{"compound": "the reaction Ru(dmpd)* → Ru(CH3C(CH2)CC(CH2)CH3)* + H* on Ru(10-11)", "system": "dmpd: 2,4-dimethylpentadienyl", "method": "harmonic transition-state theory on RPBE//rev-vdW-DF2", "log10 k_fwd (s⁻¹) at 200 °C": 5.3, "log10 k_fwd (s⁻¹) at 300 °C": 6.7, "log10 k_fwd (s⁻¹) at 400 °C": 7.7, "300 °C reverse rate constant per site at unit coverages, log10(k/s⁻¹)": 6.2}
{"compound": "Al(Me-amd)(C2H5)(ads) → Al(C2H5)(ads) + Me-amd(ads) on RhAl(110) (Al/Rh-terminated)", "system": "Me-amd: N,N'-dimethylacetamidinate", "method": "harmonic transition-state theory on RPBE//rev-vdW-DF2", "log10 k_fwd (s⁻¹) at 200 °C": 6.8, "log10 k_fwd (s⁻¹) at 300 °C": 7.8, "log10 k_fwd (s⁻¹) at 400 °C": 8.5, "300 °C reverse rate constant per site at unit coverages, log10(k/s⁻¹)": 8.7}